DFT results

monoclinic CuY2O4 (space group P21/c, monoclinic) | HSE | computed least direct gap: 3.33 eV | density: 5.81 g/cm³
LiWO2 (space group C2/c) | r²SCAN+U | energy of formation: -1.83 eV/atom
monoclinic V2TaO6 (space group Pc, monoclinic) | r²SCAN+U | volume: 10.6 Å³/atom
VPS3 (space group R-3) | the RPA on the spins' coupling (on r²SCAN+U's orbitals) | lead of parallel spins by the RPA: -181 meV per magnetic atom
FePdSb2 (space group P-3m1) | r²SCAN+rVV10 | energy of formation: -0.14 eV/atom
monoclinic CrScAu2S4 (space group C2/c, monoclinic) | HSE | computed band gap: 1.85 eV
hexagonal InTiCo2 (space group P63/mmc, hexagonal) | r²SCAN | net moment: 0.00 μB/atom
monoclinic Ag2Pd5Si3 (space group Cm, monoclinic) | r²SCAN | net moment: 0.00 μB/atom
Al4C (space group R-3m) | the learned potential PET-MAD, at its own relaxed structure and not DFT's | volume in a learned potential, at its own relaxed structure: 13.88 Å³ per atom | formation energy in a learned potential, at its own relaxed structures: 0.036 eV per atom | energy above rivals in a learned potential, at its own relaxed structures: 131 meV per atom
wurtz-stannite CdAg2SiS4 | r²SCAN+rVV10 | bulk modulus: 64 GPa
orthorhombic ZrSi3 (space group Cmcm, orthorhombic) | r²SCAN | energy of formation: -0.31 eV/atom
monoclinic AlHTe (space group P21/c, monoclinic) | r²SCAN+rVV10 | energy of formation: -0.32 eV/atom
hexagonal FeCrP (space group P-62m, hexagonal) | r²SCAN | bulk modulus: 167 GPa
Hf(CO3)2 (space group I-42d) | r²SCAN+rVV10 | energy of formation: -2.10 eV/atom
cubic Hg4Se3IF (space group P-43m, cubic) | r²SCAN+rVV10 | volume: 28.7 Å³/atom
triclinic Be2Cu2GeO5 (space group P-1, triclinic) | r²SCAN | volume: 10.5 Å³/atom